Calculated properties

Compound; Space group; Case; Method; Remark; Result
bimolecular gas-phase exchange SnH(CH3)3 + AlH3 → SnH2(CH3)2 + AlH2(CH3); -; -; CCSD(T)//ωB97X-D3(BJ); not checked against measurements; enthalpy change from reactants to products at 298 K -14.2 kJ/mol
monoclinic HfO2; P21/c, No. 14; F_O–Ba_Hf pair, O site type: 3 × Hf at mean 2.08 Å, spin polarization 1 μB at q = 0 and 0 μB at q = -1; DD-r²SCAN; "one charge is never the lowest (negative U); such barriers missed their lab check, and real ones can be far lower"; "classical thermal barrier for electron capture from the 1D configuration-coordinate model, starting charge state 0 1.30 eV; Marcus electron-capture barrier, q = 0 1.75 eV"
(110) face of bare tantalum; -; ordered monolayer of the thiol C11H24S (R-SH → RS* + ½ H2, R = undecyl), 1-molecule cell, 4.35 molecules/nm²; rev-vdW-DF2; "this kind of calculation missed its lab check; such tilts were far too large"; chain tilt with respect to the substrate normal 36 deg
Al1 N1; -; Si_Al–Li_Al pair, charge state -1; DFT (r2SCAN); such values missed their lab check; N 1s binding energy shift relative to defect-free bulk in the initial-state approximation (single atom 3.4 Å from the defect centre) -1.67 eV